Simulation summary

## low-density non-crystalline InGaZnO₄ (mass density 4.75 g/cm³), O atom (neighbours Zn at 1.80 Å (which has 3 O), Zn at 1.84 Å (3 O), In at 2.13 Å (6 O); 3.55 Å from the defect) at an O vacancy holding one H (charge +1; as H on metal; the missing O was bonded to 2 In and 1 Zn; nearest metals In at 1.7 Å, In at 2.4 Å, Ga at 3.1 Å, Zn at 3.3 Å and In at 3.6 Å)
r2SCAN results
remark: not checked against measurements; a learned potential made the glass; without the cell's charged background, about 0.2 eV higher per unit of positive charge; with the core hole its sign may differ
initial-state O 1s core-level shift (CLS) from the mean O binding energy in the defect-free film: 0.01 eV
ΔEB(O 1s, initial state) with respect to the same site in the defect-free cell: 0.70 eV